Calculated properties

## delta-WN, (11$\bar{2}$0) facet, 8.5 Å film
DFT (PBE) results
workfunction: 4.45 eV
lab value: WN (phase not stated): work function 5 eV (capacitor top electrode material)

## L12 Ni$_3$Fe [Pm$\bar{3}$m, no. 221], (1 1 1) facet, 6.0 Å film
DFT (PBEsol) results
workfunction: 5.18 eV

## ordered TaAs$_{0.5}$P$_{0.5}$ [Imm2, no. 44], (0 1 0) facet, 6.8 Å film
DFT (PBEsol) results
workfunction: 4.63 eV

## FeB-type TiSi, (1 0 0) facet, 9.8 Å film
DFT (PBE) results
workfunction: 2.99 eV